Calculated properties

interfacial Ge dangling bond (Si₂Ge back-bonds) at SiO2 on unstrained Si0.25Ge0.75(001), in the Si0.25Ge0.75, 1.4 Å away from interface 1 | TASK (remark: one site in one model; the same calculation in HSE06 failed its lab check on Si and SiC) | 0/-1 CTL relative to the Si0.25Ge0.75 VBM: 0.41 eV